{"compound": "ZnO (wurtzite), Cd content 25% of cation sites", "system": "(0001)-oriented film at +2% biaxial strain, single Zn36Cd12O48 special quasirandom structure, lowest unconstrained polarization-switching path found for 48 formula units", "method": "r2SCAN+rVV10", "transition-state volume per cation [Å³]": 25.75, "c/a ratio at the transition state": 1.532, "computed energy band gap (at the transition state) [eV]": 0.81}